DFT results

VNb₃Ta₂C₃ (P3m1) was studied in PBEsol, where its formation enthalpy equals -0.56 eV per atom. Within LDA, AuSr₂P (R3m) (remark: doubtful: it includes the strain energy of another functional's geometry) is found to have a formation enthalpy of -0.80 eV per atom. Within PBEsol+D3(BJ), InZn₂AgO₄ (I4̄2m) is found to have a formation enthalpy of -1.16 eV per atom. AgV₃ (Cmmm) was studied in PBEsol, where its formation enthalpy equals 0.13 eV per atom. Ag2CuZn (P4mm) was studied in HSE06, where its formation enthalpy equals -0.02 eV per atom. NbLaBa₂O₆ (C2/m) was studied in GAM (remark: doubtful: it includes the strain energy of another functional's geometry), where its formation enthalpy equals -2.66 eV per atom. Within r²SCAN, CrNi (Pmma) is found to have a formation enthalpy of 0.20 eV per atom. SnAgCa₂ (Fm3̄m) was studied in SevenNet-0 (machine-learned potential), where its formation enthalpy equals -0.55 eV per atom. Within PBEsol+D3, AgCu3O2 (P2) (remark: doubtful: it includes the strain energy of another functional's geometry) is found to have a formation enthalpy of -0.28 eV per atom. PbRh₅CoMo (Pmmm) was studied in PET-OMat-S (machine-learned potential), where its formation enthalpy equals -0.05 eV per atom. Within HSE06, Al₃In₃Sb₅As (P3m1) (remark: doubtful: it includes the strain energy of another functional's geometry) is found to have a formation enthalpy of -0.26 eV per atom. Within PET-OMat-S (machine-learned potential), Sn₄MgSe₅ (R3̄m) is found to have a formation enthalpy of -0.57 eV per atom. SnPt₂La (R3̄m) was studied in vdW-DF2, where its formation enthalpy equals -0.93 eV per atom. Within HSE06, Ta₂YGe₂ (I4/mmm) (remark: doubtful: it includes the strain energy of another functional's geometry) is found to have a formation enthalpy of -0.64 eV per atom. Within r2SCAN+SOC, Al₃Ti₂ (C2/m) is found to have a formation enthalpy of -0.35 eV per atom. Cd₂Ge₂PAs₃ (C2) was studied in r²SCAN, where its formation enthalpy equals -0.16 eV per atom. GaCuZn₄As (P4/mmm) was studied in r²SCAN, where its formation enthalpy equals 0.04 eV per atom. Within SevenNet-l3i5 (machine-learned potential), GaIn₃SbPAs₂ (Cm) is found to have a formation enthalpy of -0.21 eV per atom. Sr₂N₂Cl (C2/c) was studied in PET-OMAD-S (machine-learned potential), where its formation enthalpy equals -1.29 eV per atom. Within PBEsol, Cr₂MnTe₄ (P1̄) is found to have a formation enthalpy of -0.11 eV per atom. AlCsC₂O₆ (R3̄) was studied in LDA, where its formation enthalpy equals -2.24 eV per atom. Within SevenNet-l3i5 (machine-learned potential), W₃VCN₃ (P3m1) is found to have a formation enthalpy of -0.32 eV per atom. Within LAK, InBNP (P3m1) is found to have a formation enthalpy of -0.26 eV per atom. Within PBEsol, Ti3MoSi2Ge2 (Pmm2) is found to have a formation enthalpy of -0.45 eV per atom. Zn₃Pb₂S₂Te₃ (R3m) was studied in PET-OMat-S (machine-learned potential), where its formation enthalpy equals -0.41 eV per atom. Mn₄BC (I422) was studied in PBEsol, where its formation enthalpy equals -0.22 eV per atom. InRhHf₄ (P4/mmm) was studied in r²SCAN, where its formation enthalpy equals -0.44 eV per atom. CaAsS3 (R-3) was studied in r2SCAN+D3(BJ), where its formation enthalpy equals -1.07 eV per atom. Within HSE06, LaAcCs₂Se₃S (Pm) is found to have a formation enthalpy of -2.02 eV per atom. ZnAgCl₃ (Cmc2₁) was studied in vdW-DF2, where its formation enthalpy equals -1.10 eV per atom. Cs2TaNbO6 (Amm2) was studied in r²SCAN (remark: doubtful: it includes the strain energy of another functional's geometry), where its formation enthalpy equals -2.66 eV per atom. NbAlO₄ (Cmmm) was studied in r²SCAN, where its formation enthalpy equals -3.02 eV per atom.